crystal & space group & method & real part of the dielectric function at 633 nm & imaginary part of the dielectric function at 633 nm \\
\hline
intermetallic MnRhZnGa & F-43m & r2SCAN & 0.62 & 12 \\
intermetallic VPt2Ag & P4/mmm & r2SCAN & -2.9 & 30 \\
cerium americium oxide Ce2AmO6 & P-3m1 & r2SCAN & 5.3 & 2.3 \\
copper gold germanide Cu8Au4Ge & Pmm2 & r2SCAN & -14 & 11 \\
intermetallic CaTi4Rh5 & P4/mmm & r2SCAN & 5.5 & 14 \\
rhombohedral Ni3C & - & r2SCAN & -3.2 & 17 \\
platinum gallium antimonide Pt9Ga2Sb & P4/mmm & r2SCAN & 16 & 42 \\
gadolinium gold aluminum silicide Gd2AuAl6Si4 & R-3m & r2SCAN & 7.9 & 19 \\
LaAuTe & P4/nmm & r2SCAN+rVV10 & 11 & 13 \\
strontium platinum aluminum germanide SrPt2AlGe & P4/nmm & r2SCAN & -9.4 & 8.9 \\
Sc4GeC2Bi & P-6m2 & r2SCAN & -0.31 & 17 \\
intermetallic ZrMnSn & P63/mmc & r2SCAN & 4.3 & 18 \\
intermetallic MgMn2Ni9 & P4/mmm & r2SCAN & -1.8 & 32 \\
intermetallic ScIr2Al & P4/mmm & r2SCAN & 6.1 & 23 \\
intermetallic CaFeAl3 & Pm-3m & r2SCAN & 16 & 14 \\
intermetallic Mg3Pt2Zn & Cmmm & r2SCAN & -21 & 12 \\